[PBEsol] SnSi5P6 (Cm) (remark: doubtful: it includes the strain energy of another functional's geometry): mixing energy relative to SnP and SiP in the R3m structure = 20.69 meV atom⁻¹
[PBEsol] triclinic SnSi2P3 (P1) (remark: doubtful: it includes the strain energy of another functional's geometry): mixing energy relative to SnP and SiP in the R3m structure = 20.12 meV atom⁻¹